Computed values

Ca2NiZn3Ge4 (P-4m2) was studied in r2SCAN, where its magnitude of the Ni quadrupole coupling constant equals 3.36 MHz and its frequency of the uppermost Ni NQR line equals 1.68 MHz.

CaAg2Zn9 (R-3m) was studied in r2SCAN, where its Re(ε) at 633 nm equals -6.5 and its ε2 at 633 nm equals 28.

Ca2GeSe3 (Immm) was studied in r²SCAN+rVV10, where its number of electrons in occupied 4s states per Ge atom equals 1.9, its occupied Ge 4s band centre relative to the VBM equals -6.46 eV, its number of electrons in occupied 4p states per Ge atom equals 1.8, its number of electrons in occupied 4p states per Se atom equals 5.1 and its occupied Se 4p band centre relative to the VBM equals -2.09 eV.

Within r²SCAN+rVV10, ScPSe2S2 (P-1) is found to have an elastic stiffness C24 of -2.2 GPa, an elastic stiffness C25 of 0.6 GPa, an elastic stiffness C26 of 2.6 GPa, an elastic stiffness C34 of 1.9 GPa, an elastic stiffness C35 of 0.4 GPa and an elastic stiffness C36 of 2.0 GPa.

Within r2SCAN, KLuO2 (R-3m) is found to have a hole effective mass mh* in the (001) plane of 1.2 m_0 and a mh* (∥ c) of 12 m_0.

BaSrTiO4 (I4mm) was studied in r²SCAN shifted to the HSE06 gap, where its long-wavelength refractive index equals 2.08, its ε_inf equals 4.35, its refractive index n (λ = 589 nm) equals 2.15, its long-wavelength birefringence equals 0.045, its optical birefringence at 589 nm equals 0.047 and its νd equals 24.

BaCu2SiSe3S (P1) was studied in r²SCAN+rVV10, where its B/G equals 2.29, its vl equals 3.58 km/s, its speed of sound (transverse waves) equals 1.88 km/s, its vm equals 2.10 km/s, its Debye characteristic temperature equals 217 K and its lower limit of lattice thermal conductivity equals 0.49 W/m·K.

Y13Ag2 (P-1) was studied in r2SCAN, where its mean atoms-in-molecules (AIM) basin volume for Y equals 29.2 Å³ and its mean atoms-in-molecules (AIM) basin volume for Ag equals 39.8 Å³.